{"formula": "rhombohedral IrNiSr2", "sg": "R3m", "case": "neutral native Sr interstitial, 28-atom cell, from the pure elements", "xc": "r2SCAN+rVV10", "remark": "doubtful: it includes the strain energy of another functional's geometry", "formation energy [eV]": 1.77}
{"formula": "tetragonal AuO2PoRb5", "sg": "P4/mmm", "case": "neutral vacancy on the O sublattice, 36-atom cell, from the pure elements", "xc": "r2SCAN+D3(BJ)", "formation energy [eV]": 3.61}